Within PBEsol+SOC, KAu<sub>5</sub> (P6/mmm) is found to have a resistivity at 300 K with current parallel to a of 13 micro-ohm cm and a resistivity parallel to c at 300 K of 7.7 micro-ohm cm. Within PBEsol, Y5Zr3Ni16As12 (P-62m) is found to have a resistivity at 300 K with current parallel to a of 590 micro-ohm cm and a resistivity parallel to c at 300 K of 80 micro-ohm cm. Within r2SCAN, W<sub>2</sub>CoB<sub>2</sub> (Immm) is found to have a resistivity at 300 K with current parallel to a of 18 micro-ohm cm, an electrical resistivity along the b axis at 300 K of 14 micro-ohm cm and a resistivity parallel to c at 300 K of 25 micro-ohm cm. face-centered tetragonal In was studied in r2SCAN, where its resistivity at 300 K with current parallel to a equals 10 micro-ohm cm and its resistivity parallel to c at 300 K equals 10 micro-ohm cm. Measurements on it find a resistivity of 8.3 μΩ cm (tetragonal, single crystal, in the basal plane, 298 K) and a resistivity of 8 μΩ cm (tetragonal, single crystal, along c, 298 K). Within r2SCAN, ScRhSi (Pnma) is found to have a resistivity at 300 K with current parallel to a of 73 micro-ohm cm, an electrical resistivity along the b axis at 300 K of 31 micro-ohm cm and a resistivity parallel to c at 300 K of 48 micro-ohm cm. η-AuSn4 (Ccce) was studied in r2SCAN, where its resistivity at 300 K with current parallel to a equals 30 micro-ohm cm, its electrical resistivity along the b axis at 300 K equals 33 micro-ohm cm and its resistivity parallel to c at 300 K equals 33 micro-ohm cm. Within r2SCAN, LaCu4P3 (P4/nmm) is found to have a resistivity at 300 K with current parallel to a of 30 micro-ohm cm and a resistivity parallel to c at 300 K of 33 micro-ohm cm. BaAg<sub>2</sub> (P6/mmm) was studied in r2SCAN, where its resistivity at 300 K with current parallel to a equals 12 micro-ohm cm and its resistivity parallel to c at 300 K equals 22 micro-ohm cm. Within r2SCAN, RhPdGe<sub>2</sub> (Pmc2<sub>1</sub>) is found to have a resistivity at 300 K with current parallel to a of 27 micro-ohm cm, an electrical resistivity along the b axis at 300 K of 83 micro-ohm cm and a resistivity parallel to c at 300 K of 56 micro-ohm cm. YScPt<sub>2</sub>Ga<sub>2</sub> (P-3m1) was studied in PBEsol+SOC, where its resistivity at 300 K with current parallel to a equals 38 micro-ohm cm and its resistivity parallel to c at 300 K equals 33 micro-ohm cm. ZrNi4P2 (P42/mnm) was studied in r2SCAN, where its resistivity at 300 K with current parallel to a equals 47 micro-ohm cm and its resistivity parallel to c at 300 K equals 37 micro-ohm cm. Within r2SCAN, Pd5ZnSe (P4/mmm) is found to have a resistivity at 300 K with current parallel to a of 35 micro-ohm cm and a resistivity parallel to c at 300 K of 22 micro-ohm cm.